Ba2RuZnN in P4/mmm was studied in r²SCAN, where its cell parameter a equals 5.747 Å and its unit cell dimension c equals 3.810 Å.
Within r²SCAN, FeN2 (iron pernitride) in Pnnm is found to have a cell parameter a of 3.814 Å, a unit cell dimension b of 4.601 Å and a unit cell dimension c of 2.571 Å.
Within r²SCAN, Li_Zn (site 1 of 4) in IrCuZn6 in Pmm2 (1 in 24) is found to have a cell parameter a of 4.257 Å, a unit cell dimension b of 5.311 Å, a unit cell dimension c of 4.745 Å, a ⟨d_NN⟩ (dopant site, 12-fold coordination) of 2.656 Å and a relative change in volume per atom of -0.282 %.
Si_Bi (4-fold site) in Ba2Pd4SbBi3 in C222 (1 in 9) was studied in r²SCAN, where its cell parameter a equals 6.872 Å, its unit cell dimension b equals 6.899 Å, its unit cell dimension c equals 10.78 Å, its ⟨d_NN⟩ (dopant site, 4-fold coordination) equals 2.412 Å and its relative change in volume per atom equals -2.001 %.
Within r²SCAN, Zn8SeTe7 in P3m1 is found to have a cell parameter a of 4.277 Å and a unit cell dimension c of 28.13 Å.
Within r²SCAN, Ti6VSb2 in P-62m is found to have a cell parameter a of 7.283 Å and a unit cell dimension c of 3.510 Å.
Within r²SCAN, CaZrCu2 in P4/mmm is found to have a cell parameter a of 3.377 Å and a unit cell dimension c of 6.879 Å.
CaTcF6 in Fm-3m was studied in r²SCAN, where its cell parameter a equals 8.347 Å.
ordered Hf0.4Zr0.6C in C2/m was studied in r²SCAN, where its cell parameter a equals 10.98 Å, its unit cell dimension b equals 3.312 Å, its unit cell dimension c equals 8.111 Å, its density equals 8.934 g/cc, its mean nearest-neighbour (NN) spacing equals 2.331 Å and its conventional unit-cell parameter β equals 119.5 degrees.
Within r²SCAN, Ti4WGe3 in C2/c is found to have a cell parameter a of 11.15 Å, a unit cell dimension b of 9.915 Å and a unit cell dimension c of 5.110 Å.
Within r²SCAN, Ga_Zr in Co2ZrSi2 in I4/mmm (1 in 5) is found to have a cell parameter a of 3.726 Å, a unit cell dimension c of 9.640 Å, a ⟨d_NN⟩ (dopant site, 16-fold coordination) of 2.988 Å and a relative change in volume per atom of 0.747 %.
Within r²SCAN, Pd_W in Ba2WO5 in Pnma (1 in 4) is found to have a cell parameter a of 7.404 Å, a unit cell dimension b of 5.721 Å, a unit cell dimension c of 11.52 Å, a ⟨d_NN⟩ (dopant site, 6-fold coordination) of 1.973 Å and a relative change in volume per atom of -0.628 %.